First-principles data

We ran r2SCAN and r2SCAN+rVV10 on ordered Sn0.5Ge0.5Se2 [P-42c] and found that its static dielectric constant is 10.6.
We ran r²SCAN on Ba3Al2N4 [Pnna] and found that its static dielectric constant is 28.7.
We ran r²SCAN on CdCu2GeS3Te [Cm] and found that its static dielectric constant is 12.4.
We ran r2SCAN+U and HSE06 on Cr2Cs6O7 [P2_1/c] and found that its static dielectric constant is 11.2.
When BaSn2S5 [Pccn] is calculated with r2SCAN and r2SCAN+rVV10, the static dielectric constant is 12.1.
We ran r²SCAN on Ba2Mg3F10 [C2/m] and found that its static dielectric constant is 9.7.
We ran r2SCAN+U and HSE06 on CaF6MgNi [P-31c] and found that its static dielectric constant is 5.6.
We ran r²SCAN on YCuSnS3 [P21/m] and found that its static dielectric constant is 20.7.
When GeN3Sr3 [R-3] is calculated with r²SCAN, the static dielectric constant is 15.8.
When RbReO4 [I41/a] is calculated with r²SCAN, the static dielectric constant is 4.8.
We ran PBEsol+U on Ca2O18Ru7 [P-1] and found that its static dielectric constant is 31.4.
We ran r2SCAN+U+rVV10 and HSE06 on Br2CoO3Sb2 [P-1] and found that its static dielectric constant is 11.1.